Simulation summary

## TlSnCl3 [R3c], neutral Tl vacancy, 30-atom cell
DFT-LDA results
remark: doubtful: the moment doesn't fit the electron count, so bands are partly filled on this k-mesh
net spin magnetic moment per cell: 0.555 μB
largest local spin magnetic moment μ_spin: 0.118 μB

## (010) C6 Nb2 Sc3 Ta1 surface [C2/m], film thickness 14.3 Å
hybrid DFT (HSE06) results
work function Φ: 3.78 eV

## (11-20) In1 Ni2 Pd1 Sb1 surface [P3m1], film thickness 4.2 Å
DFT (r2SCAN) results
mean nearest-neighbour (NN) spacing: 2.535 Å
separation of the film's two opposite outermost atomic planes: 2.491 Å
minimum nearest-neighbour distance: 2.487 Å

## Ti4AlN3 [P63/mmc], Au substituting for Al, 25% Au
DFT (PBEsol) results
remark: doubtful
net spin magnetic moment per cell: 0.363 μB
largest local spin magnetic moment μ_spin: 0.043 μB

## Cu1 Ge2 Sr2 [C2/m]
DFT (PBEsol) results
remark: without LO-TO splitting
highest phonon wavenumber at q = 0 (without LO–TO splitting): 231 1/cm

## C1 Ge6 Si6 Sn1 [P1], neutral germanium monovacancy (VGe) (site 2 of 6), 28-site supercell
r²SCAN+SOC results
mean density of states in a window of roughly ±0.4 eV centred on EF: 0.172 states/eV per atom

## Ag3 Sn1 [P63/mmc]
DFT (r2SCAN) results
mean density of states in a window of roughly ±0.4 eV centred on EF: 0.251 states/eV per atom

## As1 Ga6 In2 Se7 [P1], far configuration
PET-OMat-S+D3(BJ) (machine-learned potential) results
E(pair) − E(isolated defects): 0.199 eV

## C2 Cr2 N3 Ti3 [R-3m], neutral titanium monovacancy (VTi) (next to 3 C and 3 N), supercell size: 40 atoms, reference: pure elements
DFT (PBEsol) results
formation enthalpy: 5.07 eV

## Al2O3 [Pbcn], Cd substituting for Al, 1 in 16
DFT (PBEsol) results
net spin magnetic moment per cell: 1 μB
largest local spin magnetic moment μ_spin: 0.175 μB

## WCr4 [I4/m]
MACE-MPA-0 (machine-learned potential) results
remark: without LO-TO splitting
highest phonon wavenumber at q = 0 (without LO–TO splitting): 314 1/cm

## Bi1 Cl4 Sb3 Se4 [Cm]
DD-r²SCANH results
calculated E_gap: 1.69 eV